[r2SCAN] amorphous mixed oxide of indium, gallium and zinc in the atomic proportions 3:2:1, Zn atom (bonded to 4 O; 3.15 Å from the defect) at an O vacancy holding one H (charge -1; as H on metal; the missing O was bonded to 1 In, 2 Ga and 1 Zn; nearest metals Ga at 1.8 Å, Ga at 2.2 Å, In at 2.5 Å, Ga at 3.0 Å and Zn at 3.2 Å) (remark: not checked against measurements; a learned potential made the glass; it may ionize in a larger cell; metals trap two of the electrons, and in HSE06 such forms are almost never as stable as charge +1; includes a lasting rearrangement of the glass; without the cell's charged background, about 0.2 eV higher per unit of positive charge; with the core hole its sign may differ): initial-state Zn 1s binding-energy shift (relative to its element's mean in the defect-free film) = 0.10 eV, initial-state Zn 1s binding-energy shift (relative to the same atom without the defect) = 0.15 eV
[r2SCAN] amorphous gallium zinc oxide with an atomic Ga:Zn ratio of 1:1, Zn atom (bonded to 4 O; 3.81 Å from the defect) at interstitial H (charge +1; as a hydroxyl; nearest metals Zn at 2.5 Å, Ga at 2.5 Å, Zn at 2.5 Å, Zn at 2.6 Å and Ga at 2.8 Å) (remark: not checked against measurements; a learned potential made the glass; includes a lasting rearrangement of the glass; without the cell's charged background, about 0.2 eV higher per unit of positive charge; with the core hole its sign may differ): initial-state Zn 1s binding-energy shift (relative to its element's mean in the defect-free film) = 0.08 eV, initial-state Zn 1s binding-energy shift (relative to the same atom without the defect) = 0.19 eV
[r2SCAN] amorphous indium zinc oxide with an atomic In:Zn ratio of 1:3, Zn atom (bonded to 4 O; 3.76 Å from the defect) at an O vacancy (charge 0; the missing O was bonded to 1 In and 3 Zn; nearest metals Zn at 1.5 Å, Zn at 1.5 Å, In at 2.1 Å, Zn at 2.5 Å and Zn at 3.0 Å) (remark: not checked against measurements; a learned potential made the glass; it may ionize in a larger cell; with the core hole its sign may differ): initial-state Zn 1s binding-energy shift (relative to its element's mean in the defect-free film) = -0.35 eV, initial-state Zn 1s binding-energy shift (relative to the same atom without the defect) = -0.03 eV
[r2SCAN] amorphous InGaZnO₄ quenched at 270 K/ps, Zn atom (bonded to 4 O; 1.96 Å from the defect) at an O vacancy with one H 2.1 Å away (charge -1; as H on metal; the missing O was bonded to 1 Ga and 3 Zn; the metals nearest to the vacant site are Ga at 1.7 Å, Zn at 1.8 Å, Zn at 2.0 Å, Zn at 2.6 Å and Zn at 2.7 Å) (remark: not checked against measurements; a learned potential made the glass; it may ionize in a larger cell; metals trap two of the electrons, and in HSE06 such forms are almost never as stable as charge +1; includes a lasting rearrangement of the glass; without the cell's charged background, about 0.2 eV higher per unit of positive charge; with the core hole its sign may differ): initial-state Zn 1s binding-energy shift (relative to its element's mean in the defect-free film) = -0.06 eV, initial-state Zn 1s binding-energy shift (relative to the same atom without the defect) = 0.11 eV
[r2SCAN] amorphous gallium zinc oxide with an atomic Ga:Zn ratio of 1:5, Zn atom (bonded to 4 O; 3.82 Å from the defect) at an O vacancy holding two H (charge 0; as two H on metals; the missing O was bonded to 1 Ga and 3 Zn; nearest metals Ga at 1.8 Å, Zn at 2.0 Å, Zn at 2.7 Å, Zn at 2.8 Å and Zn at 3.1 Å) (remark: not checked against measurements; a learned potential made the glass; with the core hole its sign may differ): initial-state Zn 1s binding-energy shift (relative to its element's mean in the defect-free film) = -0.05 eV, initial-state Zn 1s binding-energy shift (relative to the same atom without the defect) = 0.25 eV
[r2SCAN] amorphous In-Ga-Zn oxide (In:Ga:Zn = 1:4:1), Zn atom (bonded to 4 O; 3.55 Å from the defect) at an O vacancy (charge +2; the missing O was bonded to 1 In, 1 Ga and 1 Zn; nearest metals Ga at 2.0 Å, Zn at 2.3 Å, In at 2.8 Å, Ga at 3.1 Å and Zn at 3.1 Å) (remark: not checked against measurements; a learned potential made the glass; includes a lasting rearrangement of the glass; without the cell's charged background, about 0.2 eV higher per unit of positive charge; with the core hole its sign may differ): initial-state Zn 1s binding-energy shift (relative to its element's mean in the defect-free film) = 0.03 eV, initial-state Zn 1s binding-energy shift (relative to the same atom without the defect) = 0.09 eV
[r2SCAN] amorphous In-Ga-Zn oxide (In:Ga:Zn = 1:1:2), Zn atom (bonded to 5 O; 3.20 Å from the defect) at an O vacancy with one H 2.2 Å away (charge -1; as H on metal; the missing O was bonded to 2 Ga and 1 Zn; the metals nearest to the vacant site are Ga at 1.6 Å, Zn at 1.7 Å, Ga at 2.7 Å, Zn at 3.1 Å and Zn at 3.2 Å) (remark: not checked against measurements; a learned potential made the glass; metals trap two of the electrons, and in HSE06 such forms are almost never as stable as charge +1; includes a lasting rearrangement of the glass; without the cell's charged background, about 0.2 eV higher per unit of positive charge; with the core hole its sign may differ): initial-state Zn 1s binding-energy shift (relative to its element's mean in the defect-free film) = 0.00 eV, initial-state Zn 1s binding-energy shift (relative to the same atom without the defect) = 0.34 eV
[r2SCAN] amorphous gallium zinc oxide with an atomic Ga:Zn ratio of 1:2, Zn atom (bonded to 4 O; 3.91 Å from the defect) at interstitial H (charge -1; as a hydroxyl; nearest metals Zn at 2.4 Å, Ga at 2.6 Å, Zn at 2.6 Å, Ga at 2.6 Å and Zn at 3.0 Å) (remark: not checked against measurements; a learned potential made the glass; metals trap two of the electrons, and in HSE06 such forms are almost never as stable as charge +1; without the cell's charged background, about 0.2 eV higher per unit of positive charge; with the core hole its sign may differ): initial-state Zn 1s binding-energy shift (relative to its element's mean in the defect-free film) = -0.33 eV, initial-state Zn 1s binding-energy shift (relative to the same atom without the defect) = -0.30 eV
[r2SCAN] amorphous In-Ga-Zn oxide (In:Ga:Zn = 3:1:2), Zn atom (bonded to 5 O; 3.69 Å from the defect) at an O vacancy holding two H (charge +2; as one H on metal and a hydroxyl; the missing O was bonded to 4 In; nearest metals In at 2.1 Å, In at 2.3 Å, In at 2.3 Å, In at 2.6 Å and Ga at 3.5 Å) (remark: not checked against measurements; a learned potential made the glass; without the cell's charged background, about 0.2 eV higher per unit of positive charge; with the core hole its sign may differ): initial-state Zn 1s binding-energy shift (relative to its element's mean in the defect-free film) = -0.01 eV, initial-state Zn 1s binding-energy shift (relative to the same atom without the defect) = 0.14 eV
[r2SCAN] amorphous indium zinc oxide with an atomic In:Zn ratio of 1:5, Zn atom (bonded to 4 O; 3.98 Å from the defect) at an O vacancy with one H 3.5 Å away (charge -1; as H on metal; the missing O was bonded to 1 In and 3 Zn; the metals nearest to the vacant site are In at 1.6 Å, Zn at 1.9 Å, Zn at 2.6 Å, Zn at 2.6 Å and Zn at 3.0 Å) (remark: not checked against measurements; a learned potential made the glass; metals trap two of the electrons, and in HSE06 such forms are almost never as stable as charge +1; includes a lasting rearrangement of the glass; without the cell's charged background, about 0.2 eV higher per unit of positive charge; with the core hole its sign may differ): initial-state Zn 1s binding-energy shift (relative to its element's mean in the defect-free film) = 0.74 eV, initial-state Zn 1s binding-energy shift (relative to the same atom without the defect) = 0.17 eV
[r2SCAN] amorphous indium zinc oxide with an atomic In:Zn ratio of 2:1, Zn atom (bonded to 4 O; 3.98 Å from the defect) at an O vacancy holding two H (charge +2; as one H on metal and a hydroxyl; the missing O was bonded to 4 In; nearest metals In at 1.9 Å, In at 2.0 Å, In at 2.4 Å, In at 2.6 Å and In at 3.3 Å) (remark: not checked against measurements; a learned potential made the glass; includes a lasting rearrangement of the glass; without the cell's charged background, about 0.2 eV higher per unit of positive charge; with the core hole its sign may differ): initial-state Zn 1s binding-energy shift (relative to its element's mean in the defect-free film) = 0.35 eV, initial-state Zn 1s binding-energy shift (relative to the same atom without the defect) = 0.81 eV
[r2SCAN] amorphous In-Ga-Zn oxide (In:Ga:Zn = 1:3:6), Zn atom (bonded to 4 O; 3.47 Å from the defect) (the higher in shift of 2 such) at an O vacancy holding one H (charge -1; as H on metal; the missing O was bonded to 1 Ga and 3 Zn; nearest metals Zn at 1.5 Å, Ga at 1.7 Å, Zn at 2.0 Å, Zn at 2.3 Å and Ga at 3.5 Å) (remark: not checked against measurements; a learned potential made the glass; metals trap two of the electrons, and in HSE06 such forms are almost never as stable as charge +1; without the cell's charged background, about 0.2 eV higher per unit of positive charge; with the core hole its sign may differ): initial-state Zn 1s binding-energy shift (relative to its element's mean in the defect-free film) = 0.11 eV, initial-state Zn 1s binding-energy shift (relative to the same atom without the defect) = -0.14 eV
[r2SCAN] amorphous In-Ga-Zn oxide (In:Ga:Zn = 5:1:3), Zn atom (bonded to 4 O; 3.90 Å from the defect) at an O vacancy holding one H (charge +1; as H on metal; the missing O was bonded to 4 In; nearest metals In at 2.0 Å, In at 2.0 Å, In at 2.3 Å, In at 3.6 Å and In at 3.6 Å) (remark: not checked against measurements; a learned potential made the glass; without the cell's charged background, about 0.2 eV higher per unit of positive charge; with the core hole its sign may differ): initial-state Zn 1s binding-energy shift (relative to its element's mean in the defect-free film) = -0.47 eV, initial-state Zn 1s binding-energy shift (relative to the same atom without the defect) = 0.03 eV
[r2SCAN] amorphous gallium zinc oxide with an atomic Ga:Zn ratio of 2:1, Zn atom (bonded to 3 O; 3.65 Å from the defect) at an O vacancy (charge +2; the missing O was bonded to 2 Ga and 1 Zn; nearest metals Zn at 1.8 Å, Ga at 2.1 Å, Ga at 2.6 Å, Zn at 3.0 Å and Ga at 3.3 Å) (remark: not checked against measurements; a learned potential made the glass; without the cell's charged background, about 0.2 eV higher per unit of positive charge; with the core hole its sign may differ): initial-state Zn 1s binding-energy shift (relative to its element's mean in the defect-free film) = 0.26 eV, initial-state Zn 1s binding-energy shift (relative to the same atom without the defect) = -0.08 eV
[r2SCAN] amorphous mixed oxide of indium, gallium and zinc in the atomic proportions 2:1:3, Zn atom (bonded to 4 O; 2.70 Å from the defect) at an O vacancy holding two H (charge +2; as one H on metal and a hydroxyl; the missing O was bonded to 1 Ga and 3 Zn; nearest metals Zn at 1.9 Å, Zn at 2.0 Å, Zn at 2.3 Å, Ga at 3.1 Å and Zn at 3.4 Å) (remark: not checked against measurements; a learned potential made the glass; without the cell's charged background, about 0.2 eV higher per unit of positive charge; with the core hole its sign may differ): initial-state Zn 1s binding-energy shift (relative to its element's mean in the defect-free film) = 0.15 eV, initial-state Zn 1s binding-energy shift (relative to the same atom without the defect) = 0.23 eV
[r2SCAN] amorphous In-Ga-Zn oxide (In:Ga:Zn = 1:1:4), Zn atom (bonded to 4 O; 2.35 Å from the defect) at interstitial H (charge -1; as a hydroxyl; nearest metals Zn at 2.3 Å, Zn at 2.5 Å, Zn at 2.5 Å, Zn at 2.6 Å and Ga at 2.9 Å) (remark: not checked against measurements; a learned potential made the glass; it may ionize in a larger cell; metals trap two of the electrons, and in HSE06 such forms are almost never as stable as charge +1; includes a lasting rearrangement of the glass; without the cell's charged background, about 0.2 eV higher per unit of positive charge; with the core hole its sign may differ): initial-state Zn 1s binding-energy shift (relative to its element's mean in the defect-free film) = -0.10 eV, initial-state Zn 1s binding-energy shift (relative to the same atom without the defect) = 0.07 eV
[r2SCAN] amorphous mixed oxide of indium, gallium and zinc in the atomic proportions 2:1:2, Zn atom (bonded to 4 O; 3.96 Å from the defect) at an O vacancy with one H 3.5 Å away (charge -1; as H on metal; the missing O was bonded to 2 In and 1 Zn; the metals nearest to the vacant site are In at 1.6 Å, Zn at 1.7 Å, Zn at 1.8 Å, In at 3.6 Å and Zn at 4.0 Å) (remark: not checked against measurements; a learned potential made the glass; metals trap two of the electrons, and in HSE06 such forms are almost never as stable as charge +1; without the cell's charged background, about 0.2 eV higher per unit of positive charge; with the core hole its sign may differ): initial-state Zn 1s binding-energy shift (relative to its element's mean in the defect-free film) = -0.17 eV, initial-state Zn 1s binding-energy shift (relative to the same atom without the defect) = 0.04 eV
[r2SCAN] amorphous indium zinc oxide with an atomic In:Zn ratio of 1:2, Zn atom (bonded to 4 O; 2.28 Å from the defect) at interstitial H (charge -1; as H on metal; nearest metals Zn at 1.6 Å, In at 1.8 Å, Zn at 2.3 Å, Zn at 3.3 Å and In at 3.4 Å) (remark: not checked against measurements; a learned potential made the glass; usually not the lowest form at this charge; without the cell's charged background, about 0.2 eV higher per unit of positive charge; with the core hole its sign may differ): initial-state Zn 1s binding-energy shift (relative to its element's mean in the defect-free film) = 0.03 eV, initial-state Zn 1s binding-energy shift (relative to the same atom without the defect) = 0.24 eV
[r2SCAN] amorphous indium zinc oxide with an atomic In:Zn ratio of 5:1, Zn atom (bonded to 5 O; 2.51 Å from the defect) at interstitial H (charge +1; as a hydroxyl; nearest metals Zn at 2.5 Å, Zn at 2.5 Å, In at 2.7 Å, In at 2.7 Å and In at 2.8 Å) (remark: not checked against measurements; a learned potential made the glass; without the cell's charged background, about 0.2 eV higher per unit of positive charge; with the core hole its sign may differ): initial-state Zn 1s binding-energy shift (relative to its element's mean in the defect-free film) = -0.06 eV, initial-state Zn 1s binding-energy shift (relative to the same atom without the defect) = -0.13 eV
[r2SCAN] amorphous indium zinc oxide with an atomic In:Zn ratio of 1:1, Zn atom (bonded to 4 O; 2.25 Å from the defect) at an O vacancy holding two H (charge +2; as one H on metal and a hydroxyl; the missing O was bonded to 2 In and 2 Zn; nearest metals Zn at 1.9 Å, In at 2.1 Å, Zn at 2.6 Å, In at 3.0 Å and In at 3.6 Å) (remark: not checked against measurements; a learned potential made the glass; without the cell's charged background, about 0.2 eV higher per unit of positive charge; with the core hole its sign may differ): initial-state Zn 1s binding-energy shift (relative to its element's mean in the defect-free film) = 0.06 eV, initial-state Zn 1s binding-energy shift (relative to the same atom without the defect) = 0.23 eV
[r2SCAN] amorphous mixed oxide of indium, gallium and zinc in the atomic proportions 3:1:1, Zn atom (bonded to 4 O; 3.43 Å from the defect) at an O vacancy with one H 2.1 Å away (charge -1; as H on metal; the missing O was bonded to 1 In and 3 Zn; the metals nearest to the vacant site are Zn at 1.6 Å, Zn at 1.9 Å, In at 2.0 Å, Zn at 2.7 Å and Zn at 3.3 Å) (remark: not checked against measurements; a learned potential made the glass; it may ionize in a larger cell; metals trap two of the electrons, and in HSE06 such forms are almost never as stable as charge +1; without the cell's charged background, about 0.2 eV higher per unit of positive charge; with the core hole its sign may differ): initial-state Zn 1s binding-energy shift (relative to its element's mean in the defect-free film) = 0.36 eV, initial-state Zn 1s binding-energy shift (relative to the same atom without the defect) = 0.46 eV
[r2SCAN] amorphous mixed oxide of indium, gallium and zinc in the atomic proportions 4:1:1, Zn atom (bonded to 5 O; to 4 O without the defect; 2.70 Å from the defect) at interstitial H (charge -1; as a hydroxyl; nearest metals Zn at 2.4 Å, In at 2.5 Å, Zn at 2.7 Å, In at 2.8 Å and In at 3.0 Å) (remark: not checked against measurements; a learned potential made the glass; it may ionize in a larger cell; metals trap two of the electrons, and in HSE06 such forms are almost never as stable as charge +1; without the cell's charged background, about 0.2 eV higher per unit of positive charge; with the core hole its sign may differ): initial-state Zn 1s binding-energy shift (relative to its element's mean in the defect-free film) = -0.27 eV, initial-state Zn 1s binding-energy shift (relative to the same atom without the defect) = -0.33 eV
[r2SCAN] amorphous mixed oxide of indium, gallium and zinc in the atomic proportions 2:1:1, Zn atom (bonded to 4 O; 3.89 Å from the defect) at an O vacancy (charge +2; the missing O was bonded to 1 In, 2 Ga and 1 Zn; nearest metals Ga at 2.1 Å, Ga at 2.3 Å, In at 2.7 Å, Ga at 3.0 Å and Zn at 3.0 Å) (remark: not checked against measurements; a learned potential made the glass; includes a lasting rearrangement of the glass; without the cell's charged background, about 0.2 eV higher per unit of positive charge; with the core hole its sign may differ): initial-state Zn 1s binding-energy shift (relative to its element's mean in the defect-free film) = -0.12 eV, initial-state Zn 1s binding-energy shift (relative to the same atom without the defect) = 0.05 eV
[r2SCAN] amorphous gallium zinc oxide with an atomic Ga:Zn ratio of 5:1, Zn atom (bonded to 4 O; 3.59 Å from the defect) at an O vacancy (charge +2; the missing O was bonded to 3 Ga; nearest metals Ga at 1.5 Å, Ga at 2.0 Å, Ga at 2.8 Å, Ga at 3.0 Å and Ga at 3.4 Å) (remark: not checked against measurements; a learned potential made the glass; without the cell's charged background, about 0.2 eV higher per unit of positive charge; with the core hole its sign may differ): initial-state Zn 1s binding-energy shift (relative to its element's mean in the defect-free film) = -0.54 eV, initial-state Zn 1s binding-energy shift (relative to the same atom without the defect) = -0.36 eV